Calculations on a Mn_Ga-N_i pair in wurtzite gallium(III) nitride (charge -1, spin 2, about Cs symmetry, nucleus: Ga with 4 N at 1.85 to 1.94 Å, 3.36 Å from the atom with the most spin, mean of 2 alike) with r2SCAN on HSE06 geometries yield a ⁶⁹Ga quadrupole coupling constant of -15.1 MHz and a spin density integrated over the atom's Voronoi cell of 0.005 electrons. Calculations on Fe on Ga's site next to In on Ga's site in beta-Ga2O3 [C2/m] (charge +1, spin 2, on the Ga site with 6 O at a mean 2.00 Å and the Ga site with 6 O at a mean 2.00 Å, about C1 symmetry, nucleus: Ga with 4 O at 1.82 to 1.89 Å, 3.39 Å from the atom with the most spin) with DD-PBE0 on HSE06 geometries (remark: the ground state is unsure) yield a ⁶⁹Ga quadrupole coupling constant of 23.6 MHz and a spin density integrated over the atom's Voronoi cell of 0.005 electrons. Calculations on Hf on In's site next to Li on Zn's site in InGaZnO4 [P2/m] (Ga and Zn ordered in rows, charge +1, spin 1/2, on the In site with 6 O at a mean 2.19 Å, about C1 symmetry, nucleus: Ga with 5 O at 1.86 to 2.11 Å, 1.97 Å from the atom with the most spin, the lower in isotropic coupling's size of 2 such) with DD-PBE0 on HSE06 geometries yield a ⁶⁹Ga quadrupole coupling constant of 22.7 MHz and a spin density integrated over the atom's Voronoi cell of -0.010 electrons. With DD-PBE0 on HSE06 geometries, we obtain for a Ga_Sn-Ta_Sn pair in rutile stannic oxide (charge +1, spin 1/2, about Cs symmetry, nucleus: Ga with 5 O at 1.94 to 2.16 Å, part of the defect, 2.16 Å from the atom with the most spin) a ⁶⁹Ga quadrupole coupling constant of 24.2 MHz and a spin density integrated over the atom's Voronoi cell of -0.007 electrons. Calculations on a Ga_Si-P_Si pair in quartz (silicon dioxide) [P3_221, #154] (charge +1, spin 1/2, about C1 symmetry, nucleus: Ga with 4 O at 1.75 to 1.92 Å, part of the defect, 1.92 Å from the atom with the most spin) with HSE06 (remark: HSE06, which gave the structure, may spread the hole too far; the sign means little, as η is near 1) yield a ⁶⁹Ga quadrupole coupling constant of -46.1 MHz and a nuclear quadrupole coupling asymmetry η of 0.93.